First-principles data

1. Ta4SiC3 [Pm-3m, No. 221]: DFT (PBE) polycrystalline transverse sound velocity 3.486 km s⁻¹, Debye temperature from elastic constants 494.3 K